Calculated properties

1. Pd2PtSn4 (C2/m): DFT-PBEsol cell length a 7.360 Å, lattice parameter b 4.255 Å, cell length c 9.644 Å, calculated density 10.04 g/cm^3, average nearest-neighbor distance ⟨dNN⟩ 2.701 Å, average distance from Pt to its 8 nearest neighbors 2.755 Å
2. Sr2AgGa4Ge3 (C222), substitutional As on the Ge site (4-fold site), on 1 of 9 sublattice sites: DFT-r2SCAN cell length a 6.526 Å, lattice parameter b 6.545 Å, cell length c 10.22 Å, average bond length at the dopant site (4 nearest neighbors) 2.716 Å, volumetric strain based on volume per atom 0.380 %